DFT results

crystal	theory	remark	result
MgS/Ga₀.₈₁₂₅Al₀.₁₈₇₅As heterostructure on a (110) GaAs substrate	HSE06 with spin–orbit coupling	-	hole barrier from the first layer into the second -2.661 eV; calculated first layer's gap 4.532 eV; calculated second layer's gap 1.534 eV
AgScSe₂(101̄2) deposited on Sr₂Ge(010)	r²SCAN+rVV10	-	work of separation 1.39 J/m²; shortest distance across 2.49 Å; interface dipole 1.64 eV
BaAg₅(112̄1)/FeP₂(010)	r²SCAN+rVV10 with HSE06 band edges	this method failed a lab check: a barrier's change between two metals on one substrate	electron barrier 0.34 eV; hole barrier 1.28 eV
P-4m2 InGaAs2(001) [zincblende (100)] on P4/nmm SnO(001)	r²SCAN+rVV10 with HSE06 band edges	-	valence offset (film less substrate) 0.04 eV; conduction offset (film less substrate) 0.35 eV
P4/nmm LaOF(001) on Fm-3m HfN(100)	r²SCAN+rVV10	an idealized interface; this method failed its lab check	inverse interface capacitance with relaxed ions -0.1 m²/F; added equivalent oxide thickness with relaxed ions 0.0 Å
crystalline Ti3ZrC4 on amorphous Al2O3 with 4.5 O/nm² between them	r²SCAN with HSE06 band edges	a learned potential made the glass; doubtful	hole barrier 4.523 eV
KTa0.75Nb0.25O3/SrSnO3 on SrHfO3(001)	a dielectric-dependent hybrid with spin–orbit coupling	-	hole barrier from the first layer into the second 0.636 eV; calculated first layer's gap 3.248 eV; calculated second layer's gap 4.114 eV
AgAlS₂(103) grown on CuGaSe₂(103)	HSE	not checked against measurements	valence offset (film less substrate) -1.25 eV; conduction offset (film less substrate) 0.57 eV
RuGa/α-Ga₂O₃(0001) metal-semiconductor junction	r²SCAN	-	interface energy 1.55 J/m²
TbAs(100)/Al₅C₃N(0001)	r²SCAN+rVV10 with HSE06 band edges	this method failed a lab check: a barrier's change between two metals on one substrate; 4f levels left out	electron barrier 1.27 eV; hole barrier 1.04 eV
Pnma BaI2(101) on R-3m Ge4As2Te7(0001)	r²SCAN+rVV10 with HSE06 band edges	-	valence offset (film less substrate) -1.45 eV; conduction offset (film less substrate) 2.29 eV
Mo(110) on Si-ended La2SiO5(010) (X1 oxyorthosilicate structure)	r²SCAN+rVV10	-	spacing 1.91 Å
Pnma CaSnO3(100) on Cmc21 HfGeTe4(010)	r²SCAN+rVV10	-	work of separation 0.44 J/m²; shortest distance across 2.44 Å; interface dipole -0.08 eV
a-Tb₂O₃/Si(100) stack	r²SCAN with dielectric-dependent hybrid r²SCAN band edges	a learned potential made the glass; this method failed its lab check; 4f levels left out	hole barrier 2.76 eV; photoemission threshold 2.82 eV
crystalline MoTiN2 on amorphous HfSiO4 with 7 O/nm² between them	r²SCAN	a learned potential made the glass; this method failed its lab check	effective work function 6.005 eV
Ga0.8125Al0.1875P/Mg0.125Zn0.875S heterostructure on a (110) Ga0.8125Al0.1875P substrate	HSE06 with spin–orbit coupling	-	hole barrier from the first layer into the second 1.162 eV; calculated first layer's gap 2.245 eV; calculated second layer's gap 3.401 eV